DFT results

At the PET-OMat-S (machine-learned potential) level, RuPdSi₂ [P2₁/m] (remark: without LO-TO splitting) shows an ω_max(Γ) of 409 cm⁻¹.
According to DFT (PBE), Au₃Pt [Pm-3m] (in the unit cell of Ru₃Pt) (remark: doubtful) has a ν (Hill average) of 0.426, a v_L (polycrystal) of 5.004 km/s, a transverse elastic wave velocity in the polycrystal of 1.796 km/s and a Debye temperature Θ_D from the average sound velocity of 251.2 K.